DFT results

| Compound | Space group | Case | Functional | Result |
|---|---|---|---|---|
| monoclinic SnTeS$_{4}$ | P2/m | - | HSE06+D3 | calculated smallest direct gap 1.690 eV |
| orthorhombic strontium zirconium trioxide (SrZrO$_{3}$) | Pnma | (100) biaxial strain, ε$_{∥}$ = +3%, ε$_{⊥}$ = 0 | r²SCAN | mean electron mass 0.68 electron masses |